Calculated properties

Ta8V (I4/mmm, #139) / r2SCAN-L / density of states within about 0.2 eV of the Fermi level 1.385 states/eV per atom
Nb3CrAl2C2 (P3m1, #156) / DFT-HSE06 / density of states within about 0.2 eV of the Fermi level 0.301 states/eV per atom
AgInSeTe (R3m), +2.4% biaxial strain in the (0001) plane / TM / density of states within about 0.2 eV of the Fermi level 0.258 states/eV per atom / energy relative to the unstrained cell 7.788 meV/atom / mean in-plane stress, positive in tension 1.773 GPa
YRh2GaGe (P4/nmm) / rVV10 / density of states within about 0.2 eV of the Fermi level 0.627 states/eV per atom
OsSe4 (C2/m, #12) / DFT-PBEsol / density of states within about 0.2 eV of the Fermi level 0.342 states/eV per atom
Ta2Si (I4/mcm), +1.6% uniaxial strain along [110] / DFT-HSE06 / density of states within about 0.2 eV of the Fermi level 0.387 states/eV per atom
U2Ta (P6/mmm, #191) / SCAN / density of states within about 0.2 eV of the Fermi level 1.539 states/eV per atom / mean Fermi velocity 2.115 10⁵ m/s
PtBi (P6_3/mmc, #194), at the lattice parameters of PtSb / AM05 / density of states within about 0.2 eV of the Fermi level 0.435 states/eV per atom
CoNi3Si2 (P-6m2, #187) / DFT (LDA) / density of states within about 0.2 eV of the Fermi level 0.622 states/eV per atom
LaPd6Sb (P4/mmm, #123) / DFT-HSE06 / density of states within about 0.2 eV of the Fermi level 0.255 states/eV per atom
LaAg4Al3 (R-3m), on the lattice of LaPd4Al3 / vdW-DF-C09 / density of states within about 0.2 eV of the Fermi level 0.381 states/eV per atom
Pb2MgZnS4 (Pmmm, #47) / r2SCAN+rVV10 / density of states within about 0.2 eV of the Fermi level 0.114 states/eV per atom